Pd₂O₃ (Cmmm, no. 65)
functional: r2SCAN meta-GGA
plasma frequency: 1.99 eV
rms band velocity at the Fermi level: 2.42 ×10⁵ m/s
ρλ: 34.4 ×10⁻¹⁶ Ω m²
plasma frequency along the direction where it is lowest: 1.46 eV
maximum plasma frequency: 2.35 eV
product of bulk resistivity and mean free path (ρ_0λ) along the optimal axis: 27.4 ×10⁻¹⁶ Ω m²

Ga₆IrY (P4/mmm, no. 123)
functional: r2SCAN meta-GGA
plasma frequency: 5.33 eV
rms band velocity at the Fermi level: 8.31 ×10⁵ m/s
ρλ: 15.0 ×10⁻¹⁶ Ω m²
plasma frequency along the direction where it is lowest: 4.98 eV
maximum plasma frequency: 5.50 eV
product of bulk resistivity and mean free path (ρ_0λ) along the optimal axis: 13.9 ×10⁻¹⁶ Ω m²

Fe₂CuBa₃O₉ (C2/m, no. 12)
functional: r²SCAN+U
plasma frequency: 2.49 eV
rms band velocity at the Fermi level: 2.97 ×10⁵ m/s
ρλ: 29.8 ×10⁻¹⁶ Ω m²
plasma frequency along the direction where it is lowest: 1.09 eV
maximum plasma frequency: 3.02 eV
product of bulk resistivity and mean free path (ρ_0λ) along the optimal axis: 22.1 ×10⁻¹⁶ Ω m²

Bi₂Y₃Te (P3̄m1, no. 164)
functional: r²SCAN+rVV10
plasma frequency: 3.67 eV
rms band velocity at the Fermi level: 7.17 ×10⁵ m/s
ρλ: 26.7 ×10⁻¹⁶ Ω m²
plasma frequency along the direction where it is lowest: 3.32 eV
maximum plasma frequency: 3.84 eV
product of bulk resistivity and mean free path (ρ_0λ) along the optimal axis: 24.5 ×10⁻¹⁶ Ω m²